At the PBEsol on r2SCAN geometries level, the recoil ejection of SiF from the surface of Si(100)(2×1) with H–Si–Si–H dimers after replacement of H by F to a coverage of 5.1 × 10¹⁴ atoms/cm² (outward momentum normal to the surface imparted to the entire SiF moiety, attached via 3 Si–Si bonds with its Si lying 1.52 Å beneath the topmost atom, 1.18 nm² simulation cell, 0 K) (remark: the same calculation in r2SCAN missed its lab check on differences between elements' cohesive energies) shows an unrelaxed removal energy of neutral SiF (all atoms fixed) of 6.31 eV.